We ran rev-vdW-DF2 on WCl5/Ir(111), clean surface (coverage 0.98 per nm², intact) and found that its min. d(W–Ir), adsorbate W to surface Ir is 2.47 Å.